Formula & Space group & Method & Formation energy [eV/atom] \\
\hline
Hf4CN & Cmmm & DFT-r2SCAN & -1.1 \\
GaLa$_{3}$O & Pm-3m & DFT-HSE06 & -1.5 \\
YZr5Al4 & P4/mmm & DFT-PBEsol & -0.3 \\
Cd2AlBiO6 & R3 & MACE-MPA-0 (machine-learned potential) & -1.6 \\